- monoclinic TaNbWSi$_{6}$ (P2): PET-MAD-S 1.6 (machine-learned potential) volume 14.0 Å³/atom
- orthorhombic Ti$_{2}$TaCN$_{2}$ (Imm2): r2SCAN resistivity at 300 K 19.1 μΩ cm
- cubic Li$_{3}$TaS$_{4}$ (P$\bar{4}$3m): r2SCAN volume 27.8 Å³/atom
- cubic Rh$_{7}$Al (Fm$\bar{3}$m): GFN1-xTB (tight binding) longitudinal speed of sound in a polycrystal 5.334 km/s, transverse speed of sound in a polycrystal 3.042 km/s, elastic Debye temperature 422.7 K